DFT results

Q: What does DFT-r2SCAN give for Sn at the (10-12)[1-210] symmetric tilt grain boundary of hcp Ru (X_Ru substitutional at the GB, distance to GB plane 1.3 Å, one X atom per 0.69 nm²) (remark: this method missed its lab check)?
A: The E_seg vs. substitutional solute in bulk Ru (E_seg < 0: segregation favored) is -0.26 eV.